When a C vacancy near the interface of SiO2 on 4H-SiC(1-100) (5.6 Å into the 4H-SiC from interface 1, at a site bonded to 4 Si) is calculated with HSE06 hybrid DFT (remark: one site in one model; this method missed its lab check), the 29Si isotropic hyperfine interaction at the main spin-bearing atom, charge state -2 is -178.2 MHz.